Calculated properties

| Compound | Case | Theory | Remark | E_ads of the reactant (negative if bound) [eV] | Reaction energy ΔEr (product relative to isolated reactants) [eV] |
|---|---|---|---|---|---|
| (2×1)-reconstructed Si₀.₅Ge₀.₅(100) surface with each dimer atom terminated by one hydrogen atom | etch step (*Ge)(*GeH)(*Si)SiH + HF(g) → (*GeH)(*Si)SiHF + *GeH (HF breaking the Si-Ge back bond), silicon atom with starting bonds of 1.49 Å to hydrogen, 2.36 Å to silicon and 2.40 and 2.45 Å to germanium, losing the 2.40 Å bond, 1.22 nm² simulation cell | HSE06-D3(BJ)//r2SCAN+rVV10 | not checked against measurements; one random arrangement of the alloy | -0.20 | -0.21 |